Computed values

Within r²SCAN+SOC, a nitrogen substitutional on sulfur (site 2 of 3) in orthorhombic Ta3MoS6Se2 (space group Imm2, #44) (1 in 12) (remark: doubtful: it includes the strain energy of another functional's geometry) is found to have a substitutional energy of 1.22 eV. Within TM, a gold substitutional on indium in D019 Ti3In (space group P6_3/mmc, #194) (1 in 6) (remark: doubtful: it includes the strain energy of another functional's geometry) is found to have a substitutional energy of 0.29 eV. A gallium substitutional on tin in hexagonal Pt2SnSi2 (space group P6_3/mmc, #194) (1 in 8) was studied in GGA-PBEsol, where its substitutional energy equals -0.16 eV. A tin substitutional on aluminum (next to 9 Al and 3 Cr) in α-Cr5Al8 (space group R3m, #160) (1 in 16) was studied in PET-OMat-S (machine-learned potential), where its substitutional energy equals 1.81 eV.